DFT results

1. Ti2CN (11-20) [R-3m], 4.5 Å film: PBE DOS within ~0.2 eV of E_F 0.411 states/eV per atom
2. SrAuSi3 [I4mm], neutral N at an interstitial site (N_i), under +0.75% of biaxial strain in the (001) plane (on the ordered crystal's own axes), 25-atom cell: PBE+D3 DOS within ~0.4 eV of E_F 0.270 states/eV per atom
3. Zr4CN3 [R-3m]: PBEsol lattice parameter a 3.241 Å, lattice parameter c 31.75 Å
4. AlN [Fm-3m], (110) surface, 10.0 Å film: LDA (remark: doubtful: it includes the strain energy of another functional's geometry) specific surface energy 3.84 J m⁻²
5. InAlPAs [R3m], As-site Se (Se_As), 1 in 7: LDA ΔE_sub 0.36 eV
6. CuSe [Pmmn], sheet, 2 layers: PBE+D3(BJ) work function 4.88 eV
7. orthorhombic Sr2Ge (110), 8.8 Å film: PBE+D3(BJ) (remark: doubtful: it includes the strain energy of another functional's geometry) specific surface energy 0.87 J m⁻²
8. VSe2 [P-3m1], 2D form, 1 layer: vdW-DF DOS within ~0.2 eV of E_F 0.983 states/eV per atom
9. CoAgCu [I4mm]: PW91 calculated band gap 0.00 eV
10. CsCl-type LiAg [Pm-3m], (110) surface, 17.6 Å film: PBE+D3 (remark: doubtful: it includes the strain energy of another functional's geometry) specific surface energy 1.09 J m⁻²
11. Ta2NbN3 [P-6], N-site S (S_N), 1 in 18: MACE-MPA-0 (machine-learned potential) ΔE_sub 2.07 eV
12. Nb2Cd3SbP3 [R3m]: PBEsol calculated band gap 0.00 eV
13. FeAl [Pm-3m]: optB86b-vdW magnetization M 0.35 μ_B/atom
14. NiAs-type MgTe [P63/mmc], Se substituting for Te, 1 in 24: r2SCAN ΔE_sub -0.66 eV
15. TaSe2, neutral Se vacancy defect (Vac_Se) in a sheet, 36-atom cell, Se-rich: PET-OMAD-S (machine-learned potential) defect formation enthalpy ΔH_f 1.94 eV
16. YScInN3 [P3m1], neutral Y vacancy, 24-atom cell: r2SCAN calculated largest energy gap near the Fermi level 1.416 eV, calculated HOMO-LUMO energy gap ΔE_HL 0.000 eV